α-Al2O3 [R-3c], Ta on Al's site, neutral, 2 unpaired electrons, 1e20 defects/cm³ by HSE06 (partly with r2SCAN force constants) + T-matrix and Boltzmann transport (remark: the same calculation in r2SCAN missed its lab check; leaves out scattering by the defect's spin or reorientation; may not be converged in the phonon mesh; the force constants are rough) => κ_lat perpendicular to c at 300 K 23.6 W/mK, κ_L ∥ c at 300 K 24.3 W/mK
4H-silicon carbide, W-for-C substitution (WC), 4H polytype, C(h) site, +3 charge state, 1 unpaired electron, off-site W akin to an interstitial adjacent to a vacancy, 1×10^20 cm⁻³ defects, no phonon–carrier scattering by HSE06 (partly with r2SCAN force constants) + T-matrix and Boltzmann transport (remark: the same calculation in r2SCAN missed its lab check on dopants that give free carriers; the defect's scattering is probably a little low; leaves out scattering by the defect's spin or reorientation; from a small supercell, whose images affect the defect strongly) => κ_lat perpendicular to c at 300 K 89.2 W/mK, κ_L ∥ c at 300 K 85.5 W/mK
bixbyite indium oxide, Sc-for-In substitution (ScIn), In site with C2 symmetry, charge state +2, free-carrier scattering neglected, defect concentration 1 × 10²⁰ cm⁻³ by r2SCAN + T-matrix and Boltzmann transport (remark: this method missed its lab check on dopants that give free carriers; the defect's scattering is probably a little low) => phonon thermal conductivity at 300 K with defect-induced force-constant changes but no mass difference 11.8 W/mK
cubic boron arsenide [F-43m, no. 216], Na-for-B substitution (NaB), relaxed off-site Na, interstitial–vacancy-like configuration, defect charge -2, excluding scattering by free electrons and holes by r2SCAN + T-matrix and Boltzmann transport (remark: this method missed its lab check on dopants that give free carriers; rough, as it's largely extrapolated to long waves) => lattice part of the thermal conductivity at 300 K with 1 × 10²¹ defects per cm³ 34.2 W/mK
indium gallium zinc oxide [R3m, no. 160], As interstitial (As(i)), ordered host, defect charge +3, carrier scattering of phonons omitted, direction-averaged by PBEsol (partly with r2SCAN force constants) + T-matrix and Boltzmann transport (remark: the same calculation in r2SCAN missed its lab check on dopants that give free carriers; the defect's scattering is probably a little low; the real, disordered material conducts heat much less well; rough, as an atom is too loosely held to be harmonic) => κ_L at 300 K with 1 × 10¹⁷ defects/cm³ 22.7 W/mK, 300 K lattice thermal conductivity at a defect density of 1E18 cm-3 22.2 W/mK, phonon thermal conductivity at 300 K and a defect density of 1 × 10¹⁹ cm⁻³ 19.6 W/mK, phononic thermal conductivity at 300 K with 1 × 10²⁰ defects per cubic centimeter 12.0 W/mK
wurtzite beryllium oxide [P63mc, no. 186], Ga-for-Be substitution (GaBe), defects of charge -1 at 1×10²⁰ cm⁻³, no scattering by free electrons or holes, mean over crystal directions by PBEsol (partly with r2SCAN force constants) + T-matrix and Boltzmann transport (remark: the same calculation in r2SCAN missed its lab check on dopants that give free carriers) => LTC at 300 K with the defect modelled solely by its mass difference ΔM 192 W/mK
rutile SnO2 [P42/mnm], S on O's site, neutral, 1e20 defects/cm³, averaged over directions by HSE06 (partly with r2SCAN force constants) + T-matrix and Boltzmann transport (remark: the same calculation in r2SCAN missed its lab check) => κ_ph at 300 K for a 20 nm phonon-boundary scattering length 10.6 W/mK, κ_ph at 300 K for a 100 nm phonon-boundary scattering length 18.7 W/mK, κ_ph at 300 K for a 1000 nm phonon-boundary scattering length 28.6 W/mK
gallium antimonide, Y-for-Ga substitution (YGa), neutral, off-site Y, vacancy–interstitial-like, defect concentration 1×10²⁰ cm⁻³ by PBEsol (partly with r2SCAN force constants) + T-matrix and Boltzmann transport (remark: the same calculation in r2SCAN missed its lab check; from a small supercell, whose images affect the defect strongly; the host's gap nearly or wholly closes in this functional) => κ_ph at 300 K for a 20 nm phonon-boundary scattering length 2.34 W/mK, κ_ph at 300 K for a 100 nm phonon-boundary scattering length 3.56 W/mK, κ_ph at 300 K for a 1000 nm phonon-boundary scattering length 5.61 W/mK
alpha-gallium oxide, Mg-for-Ga substitution (MgGa), defects of charge +1 at 1×10²⁰ cm⁻³, no scattering by free electrons or holes, mean over crystal directions by HSE06 (partly with r2SCAN force constants) + T-matrix and Boltzmann transport (remark: the same calculation in r2SCAN missed its lab check on dopants that give free carriers; the defect's scattering is probably a little low) => κ_ph at 300 K for a 20 nm phonon-boundary scattering length 5.09 W/mK, κ_ph at 300 K for a 100 nm phonon-boundary scattering length 7.47 W/mK, κ_ph at 300 K for a 1000 nm phonon-boundary scattering length 10.6 W/mK
monoclinic zirconia [P21/c, no. 14], As-for-Zr substitution (AsZr), charge state -1, free-carrier scattering neglected, defect concentration 1×10²⁰ cm⁻³, lattice parameters a < b < c by HSE06 (partly with r2SCAN force constants) + T-matrix and Boltzmann transport (remark: the same calculation in r2SCAN missed its lab check on dopants that give free carriers; the defect's scattering is probably a little low; the host's anharmonic force constants fit less well than usual) => lattice thermal conductivity along the b axis at 300 K 10.6 W/mK
magnesium oxide, Al interstitial (Al(i)), charge state +1, free-carrier scattering neglected, defect concentration 1 × 10²⁰ cm⁻³ by HSE06 (partly with r2SCAN force constants) + T-matrix and Boltzmann transport (remark: the same calculation in r2SCAN missed its lab check on dopants that give free carriers; the defect's scattering is probably a little low) => phonon thermal conductivity at 300 K including only the defect's force-constant perturbation and not its mass 30.3 W/mK
indium nitride, Si-for-In substitution (SiIn), defects of charge +1 at 1×10²⁰ cm⁻³, no scattering by free electrons or holes, mean over crystal directions by PBEsol (partly with r2SCAN force constants) + T-matrix and Boltzmann transport (remark: the same calculation in r2SCAN missed its lab check on dopants that give free carriers; the defect's scattering is probably a little low; the host's gap nearly or wholly closes in this functional) => phonon thermal conductivity at 300 K with defect-induced force-constant changes but no mass difference 68.9 W/mK
silicon, I substitutional (ISi), charge state +2, 1 unpaired electron, free-carrier scattering neglected, defect concentration 1 × 10²⁰ cm⁻³ by r2SCAN + T-matrix and Boltzmann transport (remark: this method missed its lab check on dopants that give free carriers; leaves out scattering by the defect's spin or reorientation) => κ_ph at 300 K for a 20 nm phonon-boundary scattering length 12.5 W/mK, κ_ph at 300 K for a 100 nm phonon-boundary scattering length 21.7 W/mK, κ_ph at 300 K for a 1000 nm phonon-boundary scattering length 29.9 W/mK
zinc oxide, Sb-for-Zn substitution (SbZn), charge state +2, 1 unpaired electron, free-carrier scattering neglected, defect concentration 1 × 10²⁰ cm⁻³ by HSE06 (partly with r2SCAN force constants) + T-matrix and Boltzmann transport (remark: the same calculation in r2SCAN missed its lab check on dopants that give free carriers; the defect's scattering is probably a little low; leaves out scattering by the defect's spin or reorientation) => κ_lat perpendicular to c at 300 K 20.0 W/mK, κ_L ∥ c at 300 K 20.5 W/mK
zinc-blende ZnSe [F-43m], In on Zn's site, charge +1, no free-carrier scattering by PBEsol (partly with r2SCAN force constants) + T-matrix and Boltzmann transport (remark: the same calculation in r2SCAN missed its lab check on dopants that give free carriers; the defect's scattering is probably a little low) => κ_L at 300 K with 1 × 10¹⁷ defects/cm³ 18.2 W/mK, 300 K lattice thermal conductivity at a defect density of 1E18 cm-3 18.1 W/mK, phonon thermal conductivity at 300 K and a defect density of 1 × 10¹⁹ cm⁻³ 17.9 W/mK, phononic thermal conductivity at 300 K with 1 × 10²⁰ defects per cubic centimeter 16.0 W/mK, lattice part of the thermal conductivity at 300 K with 1 × 10²¹ defects per cm³ 9.80 W/mK
zinc telluride, Ga-for-Zn substitution (GaZn), charge state +1, free-carrier scattering neglected, defect concentration 1 × 10²⁰ cm⁻³ by HSE06 (partly with r2SCAN force constants) + T-matrix and Boltzmann transport (remark: the same calculation in r2SCAN missed its lab check on dopants that give free carriers; the defect's scattering is probably a little low) => phonon thermal conductivity at 300 K with defect-induced force-constant changes but no mass difference 16.9 W/mK
gallium arsenide, Si interstitial (Si(i)), charge state q = 0 by r2SCAN + T-matrix and Boltzmann transport (remark: this method missed its lab check; its structure depends on the supercell's size) => κ_L at 300 K with 1 × 10¹⁷ defects/cm³ 42.3 W/mK, 300 K lattice thermal conductivity at a defect density of 1E18 cm-3 40.5 W/mK, phonon thermal conductivity at 300 K and a defect density of 1 × 10¹⁹ cm⁻³ 31.6 W/mK, phononic thermal conductivity at 300 K with 1 × 10²⁰ defects per cubic centimeter 15.1 W/mK, lattice part of the thermal conductivity at 300 K with 1 × 10²¹ defects per cm³ 4.88 W/mK
germanium, Co substitutional (CoGe), 1 × 10²⁰ cm⁻³ neutral defects, each with 1 unpaired spin by HSE06 (partly with r2SCAN force constants) + T-matrix and Boltzmann transport (remark: the same calculation in r2SCAN missed its lab check; leaves out scattering by the defect's spin or reorientation; from a small supercell, whose images affect the defect strongly) => LTC at 300 K with the defect modelled solely by its mass difference ΔM 65.6 W/mK, phonon thermal conductivity at 300 K with defect-induced force-constant changes but no mass difference 33.5 W/mK
gallium nitride, La-for-Ga substitution (LaGa), charge state +1, 1 unpaired electron, free-carrier scattering neglected, defect concentration 1 × 10²⁰ cm⁻³ by r2SCAN + T-matrix and Boltzmann transport (remark: this method missed its lab check on dopants that give free carriers; the defect's scattering is probably a little low; leaves out scattering by the defect's spin or reorientation; rough, as its electronic state depends on the k-points; sensitive to a small gap between the defect's levels) => κ_lat perpendicular to c at 300 K 67.6 W/mK, κ_L ∥ c at 300 K 68.5 W/mK
aluminum antimonide, Cu interstitial (Cu(i)), charge state +1, free-carrier scattering neglected, defect concentration 1 × 10²⁰ cm⁻³ by r2SCAN + T-matrix and Boltzmann transport (remark: this method missed its lab check on dopants that give free carriers; the defect's scattering is probably a little low) => phonon thermal conductivity at 300 K including only the defect's force-constant perturbation and not its mass 37.4 W/mK
β-silicon nitride [P63/m, no. 176], Ir-for-Si substitution (IrSi), defects of charge +1 at 1×10²⁰ cm⁻³, no scattering by free electrons or holes, mean over crystal directions by HSE06 (partly with r2SCAN force constants) + T-matrix and Boltzmann transport (remark: the same calculation in r2SCAN missed its lab check on dopants that give free carriers; the defect's scattering is probably a little low; this method makes the pure crystal's conductivity far too high) => phonon thermal conductivity at 300 K with defect-induced force-constant changes but no mass difference 90.8 W/mK